{"formula": "Al2O3 on the cation-terminated (001) face of In0.5Ga0.5As", "case": "Al atom (bonded to 4 O at 1.69 to 1.97 Å; 2.8 Å from the defect's centre; 3.4 Å into the amorphous Al2O3 from the interface) at an O vacancy (charge +2; 0.8 Å into the amorphous Al2O3 from the interface) in a stack", "xc": "hybrid DFT (HSE06)", "remark": "one small model of the interface; the alloy is an ordered stand-in; atoms move off their sites", "ground-state IAO charge of Al [e]": 1.38}
{"formula": "a-Al2O3/bixbyite In2O3(001)", "case": "Al atom (bonded to 4 O at 1.75 to 1.84 Å; 1.9 Å from the defect's centre; 0.9 Å into the amorphous Al2O3 from the interface) at an O vacancy (charge 0; 0.1 Å into the amorphous Al2O3 from the interface) in a stack", "xc": "hybrid DFT (HSE06)", "remark": "one small model of the interface; includes a wider rearrangement of the stack", "ground-state IAO charge of Al [e]": 1.33}